With r2SCAN, we obtain for B1 cadmium(II) selenide (uniaxially strained by +0.75% along [001]) a mean density of states in a window of roughly ±0.2 eV centred on E_F of 0.172 states/eV per atom, a Fermi velocity averaged over the Fermi surface of 3.115 10⁵ m/s, a strain energy of 0.293 meV/atom and a longitudinal stress in uniaxial tension (+) or compression (−) of 0.683 GPa.